PBEsol on HSE06 geometries run on hexagonal lanthanum oxide, (F_O–Zr_La) defect complex, charge -1, spin 1/2, on the O site with 6 La at a mean 2.73 Å, about C1 symmetry, nucleus: O with 4 La at 2.31 to 2.38 Å, 2.38 Å from the atom with the most spin (remark: the cell is far too small for this state) finished: isotropic hyperfine parameter a for ¹⁷O = -0.18 MHz, anisotropic ¹⁷O hyperfine coupling constant b (A∥ = a + 2b) = -2.75 MHz, ¹⁷O NQCC = 0.80 MHz, Voronoi spin population of the atom = 0.059 electrons
PBE0-D3(BJ) on r²SCAN+rVV10 geometries run on low-density non-crystalline SiO₂, reaction Si-O + HCl → Si-Cl + H-O of one molecule with one Si-O bond, one bond selected for low ETS, r = 1.62 Å, CN(attacked Si) = 4 O, CN(leaving O) = 2 Si, θ(Si–O–Si) = 129° (remark: the same calculation in r2SCAN+rVV10 missed its lab check on reaction energies; the glass is a bond-switching model; the attacked bond doesn't fully break) finished: ΔEr with respect to the isolated gas molecule and the empty glass host (exothermic if < 0) = 0.48 eV